DFT results

Calculations on extra H atom at an interstitial site near the amorphous Al2O3/amorphous SiO2 interface (d = 0.3 Å from interface 2 into a-SiO2, bonding: 1 O (q = +1), 1 Al (q = -1)) with HSE06 (remark: one site in one model; shallow levels aren't counted; its depth differs with its charge) yield an equilibrium charge state for EF = E_VBM of a-Al2O3 of 1 e and a stable charge q with the Fermi energy at the amorphous Al2O3 conduction-band edge of -1 e.